Simulation summary

## MoRhGaO6 (P4_2nm)
r²SCAN results
nearest neighbours (Mo–O): 1.90 Å
nearest neighbours (Ga–O): 1.94 Å
nearest neighbours (Rh–O): 2.00 Å

## MnAlF5 (C2/c)
r2SCAN+U results
field gradient Vzz (Mn): -5.55 ×10²¹ V/m²
field gradient's asymmetry (Mn): 0.61
quadrupole coupling size (Mn): 44.3 MHz
highest NQR line (Mn): 12.5 MHz
field gradient Vzz (Al): 1.47 ×10²¹ V/m²
field gradient's asymmetry (Al): 0.82

## SnInHf4 (Cmmm)
r²SCAN results
reflectance (450 nm): 49 %
reflectance (550 nm): 55 %
reflectance (633 nm): 59 %
reflectance (650 nm): 59 %

## Cs2RbPuBr6 (P21/c)
r2SCAN+U results
electrons per atom (filled shells, Cs 5p): 6.0
band centre from the valence band top (filled shells, Cs 5p): -7.51 eV
electrons per atom (filled shells, Rb 4p): 6.0
band centre from the valence band top (filled shells, Rb 4p): -10.03 eV
electrons per atom (filled shells, Pu 6d): 1.9
electrons per atom (filled shells, Pu 5f): 5.2

## ZnFe3Nb2 (P6_3/mmc)
r²SCAN results
elastic constant (C11): 307 GPa
elastic constant (C12): 99.4 GPa
elastic constant (C13): 90.6 GPa
elastic constant (C33): 327 GPa
elastic constant (C44): 44.1 GPa

## Ag2SrSiSe2S2 (C2)
r²SCAN results
gap slope with pressure: -34.1 meV/GPa
calculated gap slope with log volume: 1.39 eV
calculated least direct gap slope with log volume: 2.20 eV
hydrostatic bulk modulus: 40.8 GPa

## Os2BaSi2 (Fddd)
r²SCAN results
calculated band gap: 0.0 eV

## Ba6Sb2AsBr3 (C2/m)
r2SCAN+rVV10 results
quadrupole coupling size (As): 25.0 MHz
highest NQR line (As): 12.5 MHz